| formula | system | theory | remark | result |
|---|---|---|---|---|
| N on O's site in amorphous In-Ga-Zn oxide (In:Ga:Zn = 2:1:3) | at an O site originally bonded to Ga at 1.78 Å, Zn at 1.88 Å, Zn at 1.97 Å, Fermi level at the conduction band minimum, against ½N2 and ½O2 | HSE06 | a learned potential made the glass; not checked against measurements, and a related check on crystals missed; one site in one model | energy required to form the defect in charge state +1 4.90 eV; energy required to form the defect in charge state -1 4.23 eV |
| interstitial O in a-InGaZnO4 at a reduced density of 5.53 g/cm³ | at a site where it rests at charge 0 as a peroxide ion, with O bonded to Zn at 1.89 Å, In at 2.10 Å, and O bonded to Ga at 1.88 Å, Zn at 2.13 Å, Fermi level at the conduction band minimum, against ½O2 | HISS | a learned potential made the glass; not checked against measurements, and a related check on crystals missed; a single hole may be bound too weakly; one site in one model; includes a lasting rearrangement of the glass | energy required to form the defect in charge state -1 0.05 eV |
| SiBrN(CH3)2/C54-TiSi2(111) (Si-terminated) | - | optB88-vdW//rev-vdW-DF2 | the same calculation in rev-vdW-DF2 missed its lab check | ΔE_f (references: CH4(g), NH3(g), SiH4(g), HBr(g), H2(g)) -0.26 eV |
| SiCH3 on Ni-terminated δ-Ni2Si(100), indexed with b < a < c | - | r2SCAN+rVV10//rev-vdW-DF2 | the same calculation in rev-vdW-DF2 missed its lab check | formation energy (gas-phase references: CH4, SiH4, H2) -0.89 eV |
| CNCO adsorbate on Co(0001) | - | rev-vdW-DF2 | this method missed its lab check | ΔE_f [CH4(g)/NH3(g)/H2O(g)/H2(g) reference] 3.94 eV |
| cyclo-C(CH2)CCCCHCH adsorption structure on Ru(10-15) | - | optB88-vdW//rev-vdW-DF2 | the same calculation in rev-vdW-DF2 missed its lab check | ΔE_f [CH4(g)/H2(g) reference] 6.67 eV |
| CC(O)CHCO adsorbate on Mo(111) | - | r2SCAN+rVV10//rev-vdW-DF2 | the same calculation in rev-vdW-DF2 missed its lab check | formation energy (gas-phase references: CH4, H2O, H2) 3.57 eV |
| a-Ga2O3 with interstitial F | fluoride site at q = -1, F–Ga bond lengths 2.01 and 2.02 Å, Fermi level at the CBM, referenced to ½F2 | HISS | a learned potential made the glass; not checked against measurements; one site in one model | energy required to form the defect in charge state -1 -4.53 eV |
| a-InGaZnO (In:Ga:Zn = 10:1:1) with one O atom replaced by N | replacing O that was bonded to In at 2.15, 2.15, 2.21 and 2.21 Å, Fermi energy at the conduction band edge, with respect to ½N2 and ½O2 | HISS | a learned potential made the glass; not checked against measurements, and a related check on crystals missed; one site in one model | energy required to form the defect in charge state +1 6.63 eV; energy required to form the defect in charge state -1 3.69 eV |
| Al(CH3)3F adsorbate on W(110) | - | r2SCAN+rVV10//rev-vdW-DF2 | the same calculation in rev-vdW-DF2 missed its lab check; a pose with a barely broken bond is lower; some starts fell apart, so it may be short-lived | E_f (vs. Al(s), CH4(g), HF(g), H2(g)) -1.19 eV |
| O adatom on the Si-terminated (111) surface of CoSi2 | - | RPBE//rev-vdW-DF2 | the same calculation in rev-vdW-DF2 missed its lab check | ΔE_f [H2O(g)/H2(g) reference] 0.19 eV |
| CH2CH2CHC adsorbate on Rh(211) | - | RPBE//rev-vdW-DF2 | the same calculation in rev-vdW-DF2 missed its lab check | ΔE_f [CH4(g)/H2(g) reference] 4.47 eV |